| Compound | Space group | System | Method | Result |
|---|---|---|---|---|
| YTi2Co2 (100) surface | I4/mmm | 16.4 Å thick layer | BEEF-vdW | work function φ 3.9 eV |
| Mg5Se3STe | Cm | - | HSE06 | calculated band gap E_g 2.4 eV |
| B2 RhGa (110) surface | - | 6.4 Å thick layer | PBEsol | density of states within about 0.2 eV of the Fermi energy 0.520 states/eV per atom |
| ScTiAg4 | P4/mmm | Pt atom occupying an Ag lattice site (PtAg) (next to 5 Ag, 4 Sc and 1 Ti), substitution level 1/16 | r²SCAN | ΔE_sub -1.8 eV |